Computed values

Crystal	Space group	Method	E_f [eV atom⁻¹]
CoWP2	P63/mmc	PBEsol	-0.6